First-principles data

Calculations on C on the Si site at the (011) twin boundary in C54 TiSi2 (substituting for Si 1.1 Å from the boundary plane, one solute atom per 1.13 nm², with a the shortest axis and c the longest) with r²SCAN (remark: not checked against measurements) yield a segregation energy from its most stable form, off the lattice sites beside an empty Si site, in bulk TiSi2 (negative if bound) of -0.54 eV.